{"compound": "amorphous LaAlO3", "system": "reaction Al-O + H2S → Al-SH + H-O of one molecule with one Al-O bond, at one 1.72 Å bond picked as typical, with the attacked Al bonded to 4 O, and the leaving O to 1 Al and 2 La at angles of 127° and 127° to the bond", "method": "r²SCAN+rVV10", "remark": "this method missed its lab check on reaction energies; a learned potential made the glass; other bonds change too; the search is unsure in glasses with a metal; the molecule falls apart with no barrier; the attacked bond doesn't fully break; includes a lasting rearrangement of the glass", "reaction energy relative to the gas-phase molecule and the pristine glass (negative = exothermic) [eV]": 1.27}
{"compound": "amorphous MgSiO3 network", "system": "reaction Si-O + H2 → Si-H + H-O of one molecule with one Si-O bond, site-averaged over 3 representative bonds", "method": "rev-vdW-DF2 on r²SCAN+rVV10 geometries", "remark": "the same calculation in r2SCAN+rVV10 missed its lab check on reaction energies; a learned potential made the glass; the search is unsure in glasses with a metal", "reaction energy relative to the gas-phase molecule and the pristine glass (negative = exothermic) [eV]": 1.78}
{"compound": "reaction Ta(N(CH3)2)5(NH2)* → Ta(HN(CH3)2)(N(CH3)2)4(NH)* on N-terminated ε-TaN(10-11)", "method": "RPBE//rev-vdW-DF2", "remark": "this method puts whole depositions too far uphill", "ΔE_rxn (species adsorbed separately) [eV]": -0.64}
{"compound": "reaction SiH2Cl2* → SiH2Cl* + Cl* on Ru/Si-terminated CsCl-type RuSi(110) precovered with 7.2 Cl per nm²", "system": "simulation cell of 0.97 nm² in the surface plane", "method": "optB88-vdW//rev-vdW-DF2", "remark": "not checked against measurements; the layer rearranges into a higher form than its reference, and a lower one may exist", "ΔE_rxn (species adsorbed separately) [eV]": 0.00}
{"compound": "surface reaction SiICH3* → SiCH3* + I* over ZrSi2(021), Si-terminated, axes c < a < b", "method": "optB88-vdW//rev-vdW-DF2", "remark": "not checked against measurements", "ΔE_rxn (species adsorbed separately) [eV]": -0.82}
{"compound": "hydroxylated bixbyite In2O3(111), OH_br density = 3.4 nm⁻² (br = bridging)", "system": "reaction O-InMe2* → O-In(CH2)* + CH4 (hydrogen transfer between ligands; following O-H* + InMe3 → O-InMe2* + CH4; the grafted In is bonded to one O and one OH of the surface), 1.78 nm² slab cell", "method": "RPBE//r²SCAN+rVV10", "remark": "not checked against measurements; charge probably enters the slab's conduction band, so it's sensitive to the k-mesh and method", "net reaction energy to the desorbed, separated products [eV]": 1.11, "reaction energy, final state = products on the surface before desorption [eV]": 1.25, "desorption energy of the gaseous product [eV]": -0.13}
{"compound": "the reaction N2H4* + F* → NH2NH* + HF* on Ir(100)", "method": "optB88-vdW//rev-vdW-DF2", "remark": "not checked against measurements", "ΔE_rxn (species adsorbed separately) [eV]": 0.11}
{"compound": "reaction Si2H6* → 2 SiH3* on Si-terminated PtSi(011) (axes b < a < c) precovered with 4.4 PF3 per nm²", "system": "simulation cell of 1.58 nm² in the surface plane", "method": "RPBE//rev-vdW-DF2", "remark": "not checked against measurements; the layer rearranges into a lower form than its reference; an adsorbed state may be short-lived; the search may have missed a lower arrangement of the layer", "ΔE_rxn (species adsorbed separately) [eV]": -0.72}